Computed values

Compound & Symmetry & System & Functional & Remark & Surface energy [J/m²] \\
\hline
SnY$_2$N & R$\bar{3}$m & (11$\bar{2}$0) surface plane, 3.5 Å film & DFT-PBEsol & - & 1.02 \\
Sb$_4$Se$_3$Te$_3$ & Immm & (010) surface plane, 6.0 Å film & DFT (LDA) & doubtful: it includes the strain energy of another functional's geometry & 0.31 \\